Computed values

[r2SCAN on HSE06 geometries] hexagonal La2O3 [P-3m1], vacancy of O next to a vacancy of O, charge -2, spin 1, on the O site with 6 La at a mean 2.73 Å and the O site with 4 La at a mean 2.39 Å, about Cs symmetry, nucleus: La with 5 O at 2.35 to 2.88 Å, 3.81 Å from the atom with the most spin, mean of 2 alike (remark: hardly checked against measurements for such a metal; the orbital term is left out, and may be large; the isotropic part lacks core polarization): isotropic hyperfine constant a_iso of ¹³⁹La = 1.90 MHz, anisotropic ¹³⁹La hyperfine coupling constant b (A∥ = a + 2b) = 8.78 MHz